Simulation summary

With LAK on r2SCAN geometries, we obtain for a Ga atom (bonded to 4 O; 2.96 Å from the defect) at an O vacancy holding one H (charge -1; as H on metal; the missing O was bonded to 1 Ga and 2 Zn; nearest metals Ga at 1.8 Å, Zn at 2.0 Å, Zn at 2.7 Å, Ga at 3.0 Å and Ga at 3.3 Å) in amorphous InGaZnO4 (cooled at 3 K/ps) (remark: such values missed their lab check; a learned potential made the glass; metals trap two of the electrons, and in HSE06 such forms are almost never as stable as charge +1; includes a lasting rearrangement of the glass) a gallium-71 quadrupolar coupling C_Q of 14.5 MHz.